1. aqueous [As(C3H2O4)(OH)2]⁻, seesaw, singlet, ligand bound by 2 carboxyl O; ligand, in any protonation state: malonate: ωB97M-V/SMD//B3LYP-D4 with no outer waters IAO net charge q(As) 1.38 e, total IAO charge on the malonate ligand -1.47 e, mean partial charge per coordinated hydroxide in the intrinsic atomic orbital basis -0.45 e, IAO charge on the most positive H 0.406 e